Calculated properties

lithium niobite (space group P63/mmc), under uniaxial strain of +3% in the [11-20] direction; r2SCAN meta-GGA; theoretical band gap 1.52 eV
platinum digermanide (space group Pnnm), under uniaxial strain of +1.2% in the [001] direction; DFT (PBEsol); theoretical band gap 0.00 eV [experimental value: unstrained PtGe2 (Pnnm): band gap = 0 eV (metallic, no gap)]